Relaxed structures from a DFT study of the aqueous cleavage of the Ge-Ge bond of Ge(GeH3)(OH)2-GeH3 (a cluster model of germanium) by HF2⁻; 1 further explicit water

They can include metastable forms and fragments. Learned potentials proposed many of the starting structures.

The reactants' complex (2 F, 3 Ge, 11 H and 3 O atoms, charge -1, singlet), relaxed in B3LYP-D4 in a continuum of water:
19
pbc="F F F"
O 1.873 0.51 -0.573
Ge 0.486 0.716 0.591
O 0.368 -0.844 1.525
Ge 1.251 2.387 2.194
Ge -1.596 1.088 -0.646
F -0.236 -2.653 -2.291
F 1.196 -0.933 -2.74
O -1.259 -2.6 0.149
H 1.612 -0.015 -1.367
H -0.202 -1.498 1.052
H 1.488 3.727 1.473
H 2.566 1.925 2.851
H 0.182 2.586 3.284
H -1.558 2.484 -1.298
H -2.787 1.029 0.33
H -1.787 0.026 -1.743
H 0.487 -1.783 -2.52
H -1.199 -3.502 0.496
H -0.886 -2.65 -0.767

The products' complex (2 F, 3 Ge, 11 H and 3 O atoms, charge -1, singlet), relaxed in B3LYP-D4 in a continuum of water:
19
pbc="F F F"
O -2.582 -2.015 -1.177
Ge -1.09 -1.145 -0.604
O -0.349 -0.079 -1.875
Ge -0.276 -1.34 1.682
Ge 2.719 0.947 -0.324
F -2.276 0.368 -0.114
F -0.059 -2.577 -1.255
O -1.007 2.664 0.441
H -3.354 -1.46 -0.984
H -0.7 0.82 -1.784
H -1.131 -2.404 2.398
H -0.407 0 2.424
H 1.193 -1.796 1.678
H 2.777 -0.532 -0.736
H 4.076 1.368 0.272
H 2.41 1.82 -1.553
H -1.488 1.824 0.26
H 1.622 1.142 0.736
H -0.079 2.393 0.515

An intermediate (2 F, 3 Ge, 11 H and 3 O atoms, charge -1, singlet), relaxed in B3LYP-D4 in a continuum of water:
19
pbc="F F F"
O -1.013 1.706 1.065
Ge -0.546 -0.023 0.197
O -2.037 -0.781 0.954
Ge -0.807 0.797 -2.09
Ge 1.559 -0.252 1.411
F -1.112 1.809 3.438
F -0.187 -1.917 -0.551
O 1.907 -2.008 -2.16
H -1.828 2.088 0.704
H -2.054 -1.713 0.684
H -1.376 -0.303 -3.008
H -1.758 2.013 -2.123
H 0.561 1.241 -2.648
H 1.491 -1.489 2.331
H 1.882 0.988 2.271
H 2.711 -0.462 0.407
H -1.076 1.758 2.381
H 1.119 -1.986 -1.561
H 2.563 -1.463 -1.701

An intermediate (2 F, 3 Ge, 11 H and 3 O atoms, charge -1, singlet), relaxed in B3LYP-D4 in a continuum of water:
19
pbc="F F F"
O -1.168 0.068 -2.062
Ge -1.504 0.612 -0.392
O -1.704 -0.864 0.643
Ge -0.178 2.397 0.613
Ge 2.137 -0.359 -1.495
F -3.228 1.041 -0.583
F -2.716 -2.924 -0.225
O 0.619 -1.399 1.867
H -0.182 -0.087 -2.117
H -2.301 -2.085 0.115
H -1.072 3.098 1.645
H 1.03 1.72 1.266
H 0.232 3.336 -0.526
H 3.127 0.845 -1.136
H 3.237 -1.197 -2.302
H 2.418 -1.138 -0.112
H -0.863 -1.076 1.141
H 0.833 -0.7 2.506
H 1.282 -1.288 1.153
